compound & space group & measured & method & formation enthalpy [eV/atom] \\
\hline
rhombohedral Bi$_2$Sb$_2$S$_3$ & R$\bar{3}$m & - & r²SCAN+D4 & -0.3 \\
monoclinic RbKCO$_3$ & P2$_1$/c & - & DFT-HSE06 & -1.8 \\
orthorhombic barium cerate & Pnma & formation enthalpy -1686.5 kJ/mol (298.15 K, calorimetry) & DFT-HSE06 & -3.2 \\
tetragonal Ce$_5$CO$_4$ & I4/m & - & DFT-r2SCAN & -2.6 \\
triclinic Sr$_{32}$TaV$_7$N$_{32}$ & P1 & - & DFT-r2SCAN & -1.1 \\
Li2VSiO5 & P4/nmm & - & DFT-r2SCAN & -2.7 \\
PtGeTe & P213 & - & DFT-r2SCAN & -0.5 \\
rhombohedral Mn$_2$Pd$_4$InSb & R$\bar{3}$m & - & DFT-r2SCAN & -0.5 \\
monoclinic LiGeTaO$_5$ & C2/c & - & DFT-r2SCAN & -2.5 \\
defect chalcopyrite zinc aluminum selenide & - & - & r²SCANh & -1.0 \\
HfZr15O32 & P1 & - & DFT-r2SCAN & -3.7 \\
AsPO4 & Pnma & - & r²SCAN+rVV10 & -1.9 \\
Al8BC5 & R-3m & - & DFT-r2SCAN & -0.2 \\
orthorhombic Er$_3$Au$_4$Al$_4$ & Immm & - & DFT-r2SCAN & -0.8 \\
tetragonal ScCuGa$_5$ & P4/mmm & - & DFT-r2SCAN & -0.3 \\
tetragonal LaPd$_2$Sb$_2$ & P4/nmm & - & r²SCAN+rVV10 & -1.0 \\
hexagonal NaNi$_2$Al$_9$ & P6/mmm & - & DFT-r2SCAN & -0.3 \\
2H-CuScO2 & P63/mmc & - & r²SCANh & -2.6 \\
Ga2Se3 & R-3m & Ga2Se3 (phase not stated): formation enthalpy -406 kJ/mol & r²SCAN+rVV10 & -0.5 \\
triclinic MnTi$_{16}$Sn$_3$O$_{40}$ & P1 & - & DFT-r2SCAN & -3.0 \\
tetragonal trimolybdenum phosphide & I$\bar{4}$2m & - & DFT-r2SCAN & -0.4 \\
hexagonal Pd$_2$SbTe & P$\bar{6}$m2 & - & DFT-r2SCAN & -0.4 \\
Fe7Ni2 & P-3m1 & - & DFT-r2SCAN & 0.0 \\
triclinic Hg$_3$Cd$_8$ReTe$_{12}$ & P1 & - & r²SCAN+rVV10 & -0.2 \\